Simulation summary

neutral Ta atom interacting with a neutral Pb atom in vacuum, lowest of the calculated electronic states; scalar-relativistic r2SCAN; energy of the next electron configuration found above the lowest (2 Å apart): 0.24 eV; energy of the next electron configuration found above the lowest (2.2 Å apart): 0.21 eV; energy of the next electron configuration found above the lowest (2.4 Å apart): 0.06 eV